First-principles data

[LDA] Er3MgHg4 intermetallic (#229), (321) face: surface energy = 1.21 J/m²
[Boltzmann equation in PET-MAD, on a structure that the potential relaxed and DFT didn't] As4GeSi5 (#12), temperature: 300: mean lattice thermal conductivity at 300 K by the Boltzmann equation in a learned potential = 19.77 W/(m K), lattice thermal conductivity in its best direction at 300 K by the Boltzmann equation in a learned potential = 36.48 W/(m K), lattice thermal conductivity in its worst direction at 300 K by the Boltzmann equation in a learned potential = 3.52 W/(m K), ratio of the best direction's lattice thermal conductivity to the worst's at 300 K by the Boltzmann equation in a learned potential = 10.35, mean lattice thermal conductivity with one isotope of each element at 300 K by the Boltzmann equation in a learned potential = 20.25 W/(m K), mean width of the phonons, as a share of their frequency, at 300 K by the Boltzmann equation in a learned potential = 0.40 %
[r2SCAN] Ag2Cd2Ga2Se3Te3 (#5): shear modulus = 16 GPa, Young's modulus = 44 GPa
[vdW-DF3-opt2] YC (yttrium carbide) (#12): net magnetic moment = 0.00 μB per atom
[r2SCAN+rVV10] Po2Te3 (R-3m), (01-18) surface: surface energy = 0.29 J/m²
[r2SCAN] BaCd17Pb intermetallic (#160): bulk modulus = 49 GPa
[r2SCAN] Co2As (cobalt arsenide) (#38): net magnetic moment = 0.00 μB per atom
[AMSET without the carriers' screening of phonons (r2SCAN's bands fitted to HSE06's, with spin-orbit coupling)] CdZnSb2 (cadmium zinc antimonide) (#19), temperature: 600, bands: hse06, carriers: electrons, doping: 19: rate at which polar phonons scatter electrons in the pure crystal at 600 K = 29.8 per ps, Seebeck coefficient with 10¹⁹ electrons per cm³ at 600 K by AMSET = -325 μV/K
[r2SCAN] Ge7Te8 (#225): bulk modulus = 47 GPa
[r2SCAN+rVV10] Nb2Fe2SnTe (niobium iron tin telluride) (#115): volume = 17.2 Å³ per atom
[r2SCAN+U] Nd2Cu2O5 (neodymium copper oxide) (#55): bulk modulus = 132 GPa
[phonons alone in r2SCAN, at 300 K] CoZn2Al6 intermetallic (#139), spin-orbit: if heavy: phonon-limited resistivity at 300 K in r2SCAN, with any correction for spin-orbit coupling = 9.74 μΩ cm, mean free path of electrons at 300 K in r2SCAN, with any correction for spin-orbit coupling = 12.3 nm
[r2SCAN] C2FY4 (#74): resistivity at 300 K of a square wire 8 nm wide in r2SCAN, with any correction for spin-orbit coupling = 59.3 μΩ cm, Drude lifetime of the electrons at 300 K in r2SCAN, with any correction for spin-orbit coupling = 11.9 fs, phonon-limited resistivity at 77 K by Ziman's formula in r2SCAN, with any correction for spin-orbit coupling = 6.03 μΩ cm, plasma energy in r2SCAN = 2.86 eV, rise of the phonon-limited resistivity with temperature at 300 K in r2SCAN, with any correction for spin-orbit coupling = 0.401 % per K, ratio of the highest to the lowest resistivity by direction in r2SCAN, with any correction for spin-orbit coupling = 1.67
[r2SCAN+U] MgCrV(PO4)2F2 (P-1): largest atomic moment = 2.45 μB, magnetisation = 0.00 T, lead of parallel spins over the best other order = -1 meV per magnetic atom
[r2SCAN] Cs3AuSi4 (Pmmn): shear modulus = 11 GPa, Young's modulus = 27 GPa
[r2SCAN+rVV10] TlCuZrSe3 (thallium copper zirconium selenide) (#63): net magnetic moment = 0.00 μB per atom
[r2SCAN] ScGaO3 (R-3), (01-15) surface: surface energy = 1.39 J/m²
[r2SCAN] CsZnGaTe3 (cesium zinc gallium telluride) (#15): density = 4.95 g/cm³, energy above competing phases = -3 meV/atom, cohesive energy = 2.76 eV/atom
[r2SCAN] La2NiP2 (lanthanum nickel phosphide) (#194), (30-38) face, no spin: surface energy = 1.15 J/m²
[r2SCAN] CsAu4Ga4 (I4/m): spin polarisation of the current, negative for the minority spin = 0.00 %, difference between the highest and the lowest plasma frequency = 0.89 eV
[r2SCAN] GeSe16Sn7 (#166): density = 5.60 g/cm³, cohesive energy = 3.18 eV/atom
[r2SCAN] Ho3Tm2S6 (C2/m): density = 7.07 g/cm³, energy above competing phases = 4 meV/atom, states at Fermi level = 0.35 per eV per atom
[anisotropic Eliashberg theory in PBEsol] Th2NiC2 (thorium nickel carbide) (#139): superconducting temperature by anisotropic Eliashberg theory = 0.0 K
[HSE06] Ga2AlN3 (Imm2): net magnetic moment = 0.00 μB per atom